crystal	symmetry	case	functional	remark	total magnetization of the cell [μB]	largest local magnetic moment (spin contribution) [μB]
trigonal Fe2K3NaO8	P-3m1, No. 164	Co_Fe center, 1 in every 6 substituted	r²SCAN+rVV10	doubtful: the run may have ended in a false, metastable or unconverged electronic or spin state	13	1.708